First-principles data

- held-flat layered hexagonal AlN with As on the anion site at 4.17% occupancy, stress-free, Al48N46As2 cell: DFT-r2SCAN (remark: not checked against measurements) energy relative to the wurtzite phase 299.4 meV per formula unit
- bare Re(0001), ordered monolayer of the amine C8H19N (R-NH2 → RNH2*, R = octyl), 4.36 molecules per nm², 2 per cell: BEEF-vdW on rev-vdW-DF2 geometries (remark: this kind of calculation missed its lab check; such changes were mostly too negative) change in work function on coating -2.83 eV
- the reaction RuCp2* → Ru(Cp)* + (Cp)* on Ru(10-15) precovered with 8.9 CO per nm², 1.69 nm² cell: harmonic transition-state theory on optB88-vdW//rev-vdW-DF2 (remark: the same calculation in rev-vdW-DF2 missed its lab check on clean surfaces' barriers; the saddle has no imaginary mode on a rigid slab; any barrier to entering the layer is left out; may be too fast, as any rise to the separated fragments isn't counted) log10 of the reaction probability per collision from the gas (300 °C, if the layer doesn't block it) -1.0
- HfZrO4 (Pc), Ag on Hf's site, net spin 2 μB at charge +1 and 1 μB at charge 0, in a metastable form at charge 0: DD-r2SCAN (remark: the same atoms are lower as another defect; such values missed their lab check) emission width at 0 K (electron capture at charge +1) 0.55 eV
- reaction Al(CH3CH(CH2)CH3)2(acac)* → Al(CH3CH(CH2)CH3)(acac)* + CH3CH(CH2)CH3* on Al/Cu-terminated η2-CuAl(001) (axes b < c < a), acac: acetylacetonate: r2SCAN+rVV10//rev-vdW-DF2 (remark: the same calculation in rev-vdW-DF2 missed its lab check) activation barrier from the adsorbed reactant 0.41 eV, energy of the transition state relative to the gas-phase reactant -2.18 eV
- 2×1-reconstructed Si(001) with all other surface sites terminated by H, reaction GeCl3* + H* → GeCl2* + HCl(g) (elimination from an adsorbed fragment; the group's Cl leaves with the other site's H) at neighbouring atoms of two dimers in one row (Ge-GeCl3 and Ge-H), 2.36 nm² cell: rev-vdW-DF2//r2SCAN+rVV10 (remark: not checked against measurements; the path ends above the lowest product, and the step's own rise may be far lower; the path's product lies well above the lowest) overall barrier (largest rise from any state to a later one, desorption included) 2.07 eV
- wurtzite GaN (P63mc), Re on Ga's site, charge +2, 2 unpaired electrons, no free-carrier scattering, 1e20 defects/cm³: r2SCAN + T-matrix and Boltzmann transport (remark: this method missed its lab check on dopants that give free carriers; the defect's scattering is probably a little low; leaves out scattering by the defect's spin or reorientation) mean phonon-defect scattering rate (1 THz) 0.19 ns⁻¹, mean phonon-defect scattering rate (1.5 THz) 1.3 ns⁻¹, mean phonon-defect scattering rate (2 THz) 6.6 ns⁻¹, mean phonon-defect scattering rate (3 THz) 150 ns⁻¹, mean phonon-defect scattering rate (4 THz) 73 ns⁻¹, mean phonon-defect scattering rate (6 THz) 58 ns⁻¹
- Hf$_{0.5}$Zr$_{0.5}$O$_{2}$ with the antipolar Pbca structure, clamped to the polar phase's (011) plane at -1% biaxial strain, in its own lowest orientation, one quasi-random Hf16Zr16O64 cell: DFT (LDA) (remark: not checked against measurements) shortest edge of the pseudocubic cell 4.973 Å, middle edge of the pseudocubic cell 5.013 Å, longest edge of the pseudocubic cell 5.146 Å
- In$_{2}$O$_{3}$ with an amorphous structure, O atom (bonded to 3 In; 3.36 Å from the defect) at interstitial H (charge -1; as H on metal; nearest metals In at 1.9 Å, In at 2.0 Å, In at 2.8 Å, In at 3.3 Å and In at 3.6 Å): DFT-r2SCAN (remark: not checked against measurements; a learned potential made the glass; usually not the lowest form at this charge; without the cell's charged background, about 0.2 eV higher per unit of positive charge; with the core hole its sign may differ) initial-state O 1s binding-energy shift (relative to its element's mean in the defect-free film) -0.23 eV, initial-state O 1s binding-energy shift (relative to the same atom without the defect) -0.03 eV
- Co (P6$_{3}$/mmc), in shear on (11-22) along [-1-123], other stresses relaxed: RPBE (remark: not checked against measurements; the functionals may not fail in the same way) engineering shear strain at the peak stress 12.2 %
- single W atom on suspended single-layer 1T-TiS$_{2}$ with one V_S in the top face: r2SCAN+rVV10 (remark: this method missed its lab check; a lower path may be missing) energy relative to an adatom on the pristine sheet (at the transition state for passing through) 1.31 eV
- As_2O≡Ga• defect near the interface of Al$_{2}$O$_{3}$ on cation-ended In$_{0.5}$Ga$_{0.5}$As(001), 0.5 Å into the In0.5Ga0.5As from interface 2, the lower cation-terminated (001) face of In0.5Ga0.5As against Al2O3, total charge 0, reaction: Ga-F + H2O → Ga-OH + HF: r2SCAN+rVV10 (remark: one path at one site in one model; an end point may not be fully relaxed; more than one step, with one saddle converged; the path dips below its start; not checked against measurements) forward barrier 0.47 eV
- amorphous oxide with a metal composition of In:Ga:Zn = 1:4:1, In atom (bonded to 5 O; to 4 O without the defect; 3.85 Å from the defect) at interstitial H (charge -1; as a hydroxyl; nearest metals Ga at 2.4 Å, Ga at 2.5 Å, In at 2.5 Å, Ga at 3.3 Å and Ga at 3.5 Å): DFT-r2SCAN (remark: not checked against measurements; a learned potential made the glass; the structure isn't a minimum in HSE06; metals trap two of the electrons, and in HSE06 such forms are almost never as stable as charge +1; includes a lasting rearrangement of the glass; without the cell's charged background, about 0.2 eV higher per unit of positive charge; with the core hole its sign may differ) initial-state In 1s binding-energy shift (relative to its element's mean in the defect-free film) 0.24 eV, initial-state In 1s binding-energy shift (relative to the same atom without the defect) 0.04 eV
- gaseous TeMe2, name: dimethyltellurium: binary-encounter-Bethe (BEB) theory on G0W0 levels//ωB97X-D3(BJ) (remark: not checked against measurements) electron-impact ionization rate coefficient (Maxwellian electrons, kT = 2 eV) 1e-15 m³/s, electron-impact ionization rate coefficient (Maxwellian electrons, kT = 3 eV) 5.7e-15 m³/s, electron-impact ionization rate coefficient (Maxwellian electrons, kT = 5 eV) 2.7e-14 m³/s, electron-impact ionization rate coefficient (Maxwellian electrons, kT = 10 eV) 1.1e-13 m³/s
- amorphous SiO$_{2}$ bearing 4.1 fluorine atoms per square nanometer, C atom (bonded to 2 H, N and C; C-N 1.51 Å, C-C 1.52 Å) of intact adsorbed Hf(NEt2)4, coverage 0.69 per nm²: r2SCAN on r2SCAN+rVV10 geometries (remark: one small patch, and a learned potential made the glass; the surface is metastable, as it has a lower form) Bader charge of C (ground state) 0.30 e, Bader charge of C (with the core hole, counting its charge) -0.77 e, adsorbate's gain of Bader electrons with the core hole (which overstates the charge transfer) 0.09
- InGaZnO$_{4}$ with an amorphous structure, O atom (bonded to 1 In, 2 Ga and 1 Zn; 3.11 Å from the defect) at an O vacancy holding one H (charge -1; as H on metal; the missing O was bonded to 1 In and 2 Ga; nearest metals Ga at 1.7 Å, Ga at 1.8 Å, In at 2.4 Å, Zn at 2.8 Å and Zn at 3.2 Å): DFT-r2SCAN (remark: not checked against measurements; a learned potential made the glass; metals trap two of the electrons, and in HSE06 such forms are almost never as stable as charge +1; without the cell's charged background, about 0.2 eV higher per unit of positive charge; with the core hole its sign may differ) initial-state O 1s binding-energy shift (relative to its element's mean in the defect-free film) 0.26 eV, initial-state O 1s binding-energy shift (relative to the same atom without the defect) 0.12 eV
- HfO$_{4}$Si (I4$_{1}$/amd), N–vacancy complex (NO–VO), charge +2, Cs symmetry, local vibrational mode: the only one, mainly a stretch of Si-N, in a phonon gap: PBEsol at r2SCAN's lattice (remark: its lab check passed, but had no case like this) harmonic wavenumber 802 cm-1
- short-circuited ZrN(111)/Ga$_{0.67}$Sc$_{0.33}$N(0001)/ZrN(111) capacitor with a wurtzite film and Zr-terminated electrodes, 8 cation planes thick, ordered alloy with zigzag chains of the rarer cation, rock-salt ZrN strained to fit the film, single domain: r2SCAN+rVV10 (remark: not checked against measurements; an interface reacted) out-of-plane strain in the film's middle (relative to the bulk at the same in-plane lattice) 0.7 %
- gaseous BaH2, name: barium dihydride: binary-encounter-Bethe (BEB) theory on G0W0 levels//ωB97X-D3(BJ) (remark: not checked against measurements; too low, as an outer core shell is left out) electron energy at the peak of the ionization cross section 34 eV
- ZrC (Fm-3m), Y on Zr's site: optB86b-vdW on r2SCAN geometries (remark: not checked against measurements) solution energy (against bulk Y and bulk Zr) 1.72 eV
- AsIn, W replacing In (WIn), charge +1, 2 unpaired electrons: DFT-r2SCAN displacement of W from the lattice site 0.01 Å
- amorphous oxide with a metal composition of In:Ga:Zn = 1:3:2, Zn atom (bonded to 4 O; 3.76 Å from the defect) at interstitial H (charge -1; as H on metal; nearest metals Zn at 1.8 Å, In at 2.0 Å, Zn at 2.0 Å, Ga at 3.1 Å and Zn at 3.6 Å): DFT-r2SCAN (remark: such values missed their lab check; a learned potential made the glass; usually not the lowest form at this charge; includes a lasting rearrangement of the glass) quadrupole coupling C_Q of ⁶⁷Zn 14.2 MHz, field-gradient asymmetry η 0.72
- AlN, Be–Zr complex (BeAl–ZrAl), charge +1, spin 1/2, about C1 symmetry, nucleus: N with 3 Al at 1.88 to 1.89 Å, with the most spin: DFT-HSE06 principal ¹⁴N hyperfine value (smallest in size) -13.0 MHz, principal ¹⁴N hyperfine value (middle in size) -13.0 MHz, principal ¹⁴N hyperfine value (largest in size) 93.6 MHz, core-polarization part of the isotropic ¹⁴N hyperfine coupling -35.3 MHz
- gaseous Ge(dmae)2, name: bis(2-dimethylaminoethoxo)germanium: binary-encounter-Bethe (BEB) theory on G0W0 levels//ωB97X-D3(BJ) (remark: not checked against measurements) electron energy at the peak of the ionization cross section 74 eV
- tetragonal (P42/nmc) phase of ZrO$_{2}$ with cation-site Al on 6.25% of cation sites and anion-site Cl on 3.12% of anion sites, stress-free, one quasi-random Zr30Al2O62Cl2 cell: DFT (LDA) (remark: not checked against measurements) theoretical band gap (counting any defect levels) 3.8 eV
- zincblende BN, C–Mg complex (CN–MgB), charge -1, spin 1/2, about C3v symmetry, nucleus: N with 4 B at 1.54 to 1.58 Å, 2.33 Å from the atom with the most spin, mean of 3 alike: DFT-HSE06 isotropic ¹⁴N hyperfine coupling a 16.2 MHz, axial ¹⁴N hyperfine coupling b (A∥ = a + 2b) 3.09 MHz, quadrupole coupling eQVzz/h of ¹⁴N -0.22 MHz, field-gradient asymmetry η 0.58, net spin on the atom (in its Voronoi cell) 0.052 electrons, net s spin on the atom (in its PAW sphere) 0.006 electrons
- the product complex of the gas-phase ligand exchange WO(CH3)F3 + Al(CH3)3 → WO(CH3)2F2 + Al(CH3)2F, singlet: ωB97X-V F-Al distance (additional bond between the two reactants) 1.83 Å, F-Al Mayer bond order (additional bond between the two reactants) 0.59, total Hirshfeld charge on the first reactant's atoms -0.07 e
- elementary step H$_{2}$O* ⟶ OH* + H* on an Ir(211) surface precovered with hexafluoroacetylacetonate at 1.6 nm⁻², 1.82 nm² cell, hfac: hexafluoroacetylacetonate: harmonic transition-state theory on RPBE//rev-vdW-DF2 (remark: any barrier to entering the layer is left out) log10 of the reaction probability per collision from the gas (300 °C, if the layer doesn't block it) -5.9
- bond-breaking step that turns adsorbed CO$_{2}$ into adsorbed CO plus oxygen adatom on Hf/N-terminated HfN(100): harmonic transition-state theory on rev-vdW-DF2 (remark: this method missed its lab check on barriers) log10 of the forward rate constant in s⁻¹ (200 °C) 9.9, log10 of the forward rate constant in s⁻¹ (300 °C) 10.6, log10 of the forward rate constant in s⁻¹ (400 °C) 11.1, log10 of the backward rate constant in s⁻¹ (300 °C, per site at unit coverages) 10.1, log10 of the reaction probability per collision from the gas (300 °C) 0.0
- initially bare GaAs(110), then modified (added Cl: 3.0 per nm²), recoil ejection of As from the surface, kick along the outward normal to the As atom, which has 2 As-Ga and 1 As-As bonds to the surface and lies 0.50 Å below the highest atom, 1.35 nm² cell at 0 K: r2SCAN+rVV10 on r2SCAN geometries (remark: not checked against measurements) frozen-atom removal energy (to take neutral As far away with every atom frozen) 5.27 eV
- Zr (P6$_{3}$/mmc), Pt substituting for Zr at the I2 intrinsic stacking fault on (0001): PBEsol on r2SCAN geometries (remark: not checked against measurements) segregation energy (on the site nearest the fault plane, negative if bound) 0.022 eV, segregation energy (on the lowest site near the fault, negative if bound) -0.176 eV
- Ge(100)-(2×1):Br with one Br per dimer atom, etch step (*Ge)2(*GeBr)GeBr + H2O(g) → (*Ge)2(*GeBr)Ge(OH) + HBr(g) (H2O replacing Br), 1.28 nm² cell: HSE06-D3(BJ)//r2SCAN+rVV10 (remark: its k-points omit Γ, so the gap may be too wide) lowest unoccupied level of the slab (after the step, with any gaseous product gone, relative to vacuum) -4.64 eV